First-principles data

Calculations on the point defect Cu_Hf in hafnon (hafnium(IV) silicate) (Q = +1, S = 2, ~C1) with PBEsol on HSE06 geometries (remark: a lower, rearranged state exists) yield a net spin on all the Cu atoms of 0.94 electrons, a net spin on all the Hf atoms of -0.02 electrons, a net spin on all the O atoms of 3.08 electrons and a net spin on all the Si atoms of -0.01 electrons.
With r2SCAN on HSE06 geometries, we obtain for the point defect Cu_Ge in diamond-cubic germanium (charge state -1, total spin S = 1, near-C₃ᵥ symmetry, experimental lattice constants) (remark: the ground state is unsure; probably depends on the cell's size; sensitive to the k-mesh) a net spin on all the Cu atoms of 0.28 electrons and a net spin on all the Ge atoms of 1.72 electrons.